DFT results

formula & symmetry & functional & result \\
\hline
YAg2InS4 & Imma & r2SCAN & shortest In–S bond length 2.63 Å; shortest Ag–S bond length 2.69 Å; shortest Y–S bond length 2.74 Å \\
Al2Cu3La & Cmcm & r2SCAN & shortest Cu–Al bond length 2.46 Å; nearest-neighbour spacing d(Cu–Cu) 2.47 Å; shortest La–Cu bond length 3.10 Å \\
Mn2C & P-31m & r2SCAN & shortest Mn–C bond length 1.98 Å \\
Sc3Mn2PdGe3 & Amm2 & r2SCAN & shortest Mn–Ge bond length 2.56 Å; shortest Pd–Ge bond length 2.60 Å; shortest Sc–Ge bond length 2.82 Å \\
Ga3ZnIr4La2 & P-4m2 & r2SCAN & shortest Ir–Ga bond length 2.49 Å; shortest Ir–Zn bond length 2.54 Å; shortest La–Ga bond length 3.27 Å \\
Pd6Y2P3 & P-62m & r2SCAN & shortest Pd–P bond length 2.33 Å; shortest Y–Pd bond length 2.93 Å \\
GaPdFeTi & F-43m & r2SCAN & shortest Pd–Ga bond length 2.62 Å; shortest Ti–Fe bond length 2.62 Å \\
Tl3KCs4Br8 & R-3m & r²SCAN+rVV10 & shortest K–Br bond length 3.31 Å; shortest Tl–Br bond length 3.34 Å; shortest Cs–Br bond length 3.56 Å \\
Ga3Ni12Mn & P4/mmm & r2SCAN & shortest Ni–Ga bond length 2.50 Å; nearest-neighbour spacing d(Ni–Ni) 2.50 Å; shortest Mn–Ni bond length 2.51 Å \\
InZnRh2Sr2 & Ibam & r2SCAN & shortest Rh–Zn bond length 2.57 Å; shortest Rh–In bond length 2.70 Å; shortest Sr–Rh bond length 3.17 Å \\
Au4LaGe2 & P42/mnm & r2SCAN & shortest Au–Ge bond length 2.56 Å; shortest La–Ge bond length 3.16 Å \\
AlNbO4 & C2/m & r2SCAN & shortest Nb–O bond length 1.79 Å; shortest Al–O bond length 1.81 Å \\
Cr2Ir3Zn & P4/mmm & r2SCAN & shortest Cr–Ir bond length 2.60 Å; shortest Ir–Zn bond length 2.67 Å \\
Ga3PtCa2 & P63/mmc & r2SCAN & shortest Pt–Ga bond length 2.68 Å; shortest Ca–Ga bond length 3.10 Å \\
In2Ni2Ba & C2/m & r2SCAN & nearest-neighbour spacing d(Ni–Ni) 2.50 Å; shortest Ni–In bond length 2.62 Å; shortest Ba–Ni bond length 3.02 Å \\
Cu7SrF12 & Immm & r²SCAN+U & shortest Cu–F bond length 1.91 Å; shortest Sr–F bond length 2.62 Å \\
Fe4MgLa & F-43m & r2SCAN & nearest-neighbour spacing d(Fe–Fe) 2.53 Å; shortest Mg–Fe bond length 3.02 Å; shortest La–Fe bond length 3.04 Å \\
In2Pt3Mg2 & R-3m & r2SCAN & shortest Mg–Pt bond length 2.68 Å; shortest Pt–In bond length 2.69 Å \\
ZnFe3Hf2 & P63/mmc & r2SCAN & nearest-neighbour spacing d(Fe–Fe) 2.43 Å; shortest Fe–Zn bond length 2.52 Å; shortest Hf–Fe bond length 2.91 Å \\
CrNb2Si6 & C222 & r2SCAN & nearest-neighbour spacing d(Si–Si) 2.50 Å; shortest Cr–Si bond length 2.52 Å; shortest Nb–Si bond length 2.57 Å \\
RhSc2GeSi & C2/m & r2SCAN & shortest Rh–Si bond length 2.35 Å; shortest Rh–Ge bond length 2.58 Å; shortest Sc–Si bond length 2.74 Å; shortest Sc–Ge bond length 2.76 Å \\
TbFe6Sn6 & Cmcm & r2SCAN & nearest-neighbour spacing d(Fe–Fe) 2.70 Å; shortest Fe–Sn bond length 2.71 Å; shortest Tb–Sn bond length 3.02 Å \\
Cr2NiTe6 & P-31m & r²SCAN+rVV10 & shortest Ni–Te bond length 2.60 Å; shortest Cr–Te bond length 2.69 Å \\
HgCsBr2F & P21/m & r²SCAN+rVV10 & shortest Hg–F bond length 2.12 Å; shortest Hg–Br bond length 2.52 Å; shortest Cs–F bond length 2.86 Å \\
Cr8FeCo2CuS16 & R3m & r2SCAN & shortest Fe–S bond length 2.27 Å; shortest Co–S bond length 2.28 Å; shortest Cu–S bond length 2.28 Å; shortest Cr–S bond length 2.37 Å \\
C2H10MoN2O10S2 & C2/c & r²SCAN+U+rVV10 & shortest N–H bond length 1.03 Å; shortest H–C bond length 1.09 Å; shortest S–O bond length 1.44 Å; shortest Mo–O bond length 1.70 Å \\
V2GdSmO8 & I-4m2 & r2SCAN & shortest V–O bond length 1.71 Å; shortest Gd–O bond length 2.36 Å; shortest Sm–O bond length 2.36 Å \\
Bi2DyLi3S6 & C2/m & r2SCAN & shortest Li–S bond length 2.71 Å; shortest Dy–S bond length 2.75 Å; shortest Bi–S bond length 2.80 Å \\
Ag2GeP2 & I-42d & r2SCAN & shortest Ge–P bond length 2.33 Å; shortest Ag–P bond length 2.51 Å \\
K2IrAgH6 & P-3m1 & r2SCAN & shortest Ir–H bond length 1.68 Å; shortest Ag–H bond length 2.24 Å; shortest K–H bond length 2.81 Å \\
GaAsO3 & Pcca & r2SCAN & shortest Ga–O bond length 1.80 Å; shortest As–O bond length 1.83 Å \\
OsEu6O12 & R-3 & r2SCAN & shortest Os–O bond length 1.93 Å; shortest Eu–O bond length 2.22 Å \\